First-principles data

loss of one H atom from adsorbed Rh(CH₂CHCH₂)(CO)₂ to the Rh(111) surface, leaving Rh(CH₂CHCH)(CO)₂* and H*, at an oxygen precoverage of 7.9 atoms per nm², 1.01 nm² cell
functional: harmonic transition-state theory on rev-vdW-DF2
remark: this method missed its lab check on clean surfaces' barriers; the layer rearranges into a higher form than its reference, and a lower one may exist; the barrier may be too high, as the path starts above the reactants' lowest state; the search may have missed a lower arrangement of the layer; may be too fast, as any rise to the separated fragments isn't counted
log10 of the forward rate constant in s⁻¹ (200 °C): -2.5
log10 of the forward rate constant in s⁻¹ (300 °C): 0.3
log10 of the forward rate constant in s⁻¹ (400 °C): 2.2

reaction IrCp(CO)2* → Ir(cyclo[CCHCHCHCH])(CO)2* + H* on Ir(111) precovered with 5.0 O per nm², 1.61 nm² cell
functional: harmonic transition-state theory on optB88-vdW//rev-vdW-DF2
remark: the same calculation in rev-vdW-DF2 missed its lab check on clean surfaces' barriers; an adsorbate's ring lies on the surface, and has nearly left its metal; may be too fast, as any rise to the separated fragments isn't counted
log10 of the forward rate constant in s⁻¹ (200 °C): 7.2
log10 of the forward rate constant in s⁻¹ (300 °C): 8.3
log10 of the forward rate constant in s⁻¹ (400 °C): 9.1

decomposition of adsorbed Mo(CH₂CHCHCH₂)(CH₂CHCCH₂) to adsorbed Mo(CH₂CHCHCH₂) and adsorbed CH₂CHCCH₂ on the Mo(110) surface
functional: harmonic transition-state theory on optB88-vdW//rev-vdW-DF2
remark: the same calculation in rev-vdW-DF2 missed its lab check on barriers
log10 of the forward rate constant in s⁻¹ (200 °C): 6.8
log10 of the forward rate constant in s⁻¹ (300 °C): 8.0
log10 of the forward rate constant in s⁻¹ (400 °C): 8.9
log10 of the backward rate constant in s⁻¹ (300 °C, per site at unit coverages): 4.8